Calculated properties

alpha-alumina (R-3c), substitutional osmium on the aluminum site, charge 0, spin 1/2, about C3 symmetry, nucleus: O with 3 Al at 1.84 to 2.03 Å and 1 Os at 2.04 Å, 2.04 Å from the atom with the most spin, mean of 3 alike | HSE06 | ¹⁷O isotropic hyperfine coupling constant -1.99 MHz | anisotropic ¹⁷O hyperfine coupling constant b (A∥ = a + 2b) -4.56 MHz | CQ(¹⁷O) 3.07 MHz | asymmetry parameter η 0.67 | Voronoi atomic spin population ρ 0.028 electrons | PAW-sphere p spin population of the atom 0.013 electrons
monoclinic HfO2 (P21/c), Hg on Hf's site, charge -3, spin 1/2, about C1 symmetry, nucleus: O with 3 Hf at 2.06 to 2.12 Å, 2.39 Å from the atom with the most spin | HSE06 (remark: this charge is never the stable one) | ¹⁷O isotropic hyperfine coupling constant -99.8 MHz | anisotropic ¹⁷O hyperfine coupling constant b (A∥ = a + 2b) -7.41 MHz | CQ(¹⁷O) 0.53 MHz | asymmetry parameter η 0.66 | Voronoi atomic spin population ρ 0.075 electrons | site-projected net spin of s character (PAW sphere) 0.011 electrons